Calculated properties

With PBE0-D3(BJ) on r2SCAN+rVV10 geometries, we obtain for the reaction Si-N + H2O → Si-OH + H-N of one molecule with one Si-N bond in a-SiCN:H with 39 at.% H (modeled as Si36N22C28H54) (one representative bond, d(Si–N) = 1.72 Å, forming ∠Si–N–Si = 120° and 127°, attacked Si bound to 4 N, leaving N to 3 Si) (remark: the glass is a bond-switching model) a calculated Γ-point band gap of the cell before the molecule is introduced of 5.49 eV and a calculated supercell band gap at Γ with the unreacted molecule nearby of 5.55 eV.

Calculations on the reaction Ti-O + H2O → Ti-OH + H-O of one molecule with one Ti-O bond in SrTiO3 (amorphous) (one site chosen for a low-lying TS, bond length 1.76 Å, attacked Ti neighbors: 5 O, leaving O neighbors: 1 Ti + 2 Sr, angles to the bond: 96°, 141°) with r2SCAN+rVV10 (remark: a learned potential made the glass; the attacked bond doesn't fully break) yield a calculated transition-state band gap at Γ of 3.54 eV and a calculated Γ–Γ gap of the periodic cell in the product configuration of 3.50 eV.